DFT results

At the SevenNet-0 (machine-learned potential) level, a neutral Al vacancy (next to 3 As and 1 P) in ordered In0.5Al0.5P0.5As0.5 (space group P1, triclinic) (32-atom cell, from the pure elements) shows a formation energy of 2.7 eV.